DFT results

Compound; Space group; Functional; Electrons' distance to the next band at their edge [eV]; Holes' least distance to the next band, among the states near their edge [eV]; Hole mass in the lightest direction [mₑ]; Hole mass in the heaviest direction [mₑ]; Distance from the holes' edge to the other spin's [eV]; Holes' distance to the next band at their edge [eV]
strontium orthoplumbate (Sr2PbO4); #55; r2SCAN+rVV10; 1.26; 0.00; 2.10; 6.80; 0.00; 0.15
CuZn2InSe4; I-42m; r2SCAN+rVV10; 1.75; 0.00; 0.74; 0.90; 0.00; 0.00